Calculated properties

HSE06 run on V_O defect in the interface region of a-La₂O₃ on a-SiO₂, 1.5 Å into the amorphous La2O3 from interface 2, at a site bonded to 4 La (remark: one site in one model; shallow levels aren't counted; the defect moves or rebonds away from this site; a nearby site is lower; a lower state of another sort isn't counted; a lower structure may be missing) finished: stable charge state at the VBM of amorphous La₂O₃ = 2 e, thermodynamically stable charge state for EF at the a-La₂O₃ CBM = -1 e
r²SCAN run on hydrogen interstitial near the heterointerface of an amorphous La₂O₃ film on amorphous HfO₂, 5.2 Å into the amorphous HfO2 from interface 1, bonded to 1 O at charge +1, bonded to 3 Hf at charge -1 (remark: one site in one model; shallow levels aren't counted) finished: stable charge state at the VBM of amorphous La₂O₃ = 1 e, thermodynamically stable charge state for EF at the a-La₂O₃ CBM = -1 e